Q: What does PET-OMat-S (machine-learned potential) give for C2 Ga13 (space group R-3m, rhombohedral)?
A: The volume per atom is 20 Å³/atom.

Task: estimate the r2SCAN meta-GGA result for Ta5Al3 (space group I4/mcm) (on the lattice of Ta5Ga3).
Answer: mean NN distance 2.666 angstrom and mean distance d<sub>avg</sub> of the 10 nearest atoms from the Al site 2.763 angstrom

Q: What does DFT (PBEsol) give for Sb3 Te4 (space group P6<sub>3</sub>/m, hexagonal) (with the lattice vectors of Sb<sub>3</sub>Se<sub>4</sub>)?
A: The DOS near E<sub>F</sub> (about ±0.4 eV) is 0.487 states/eV per atom.

Task: estimate the SevenNet-l3i5 (machine-learned potential) result for Ba2ZrSnO6 (space group P4/mmm).
Answer: heat of formation -2.7 eV atom⁻¹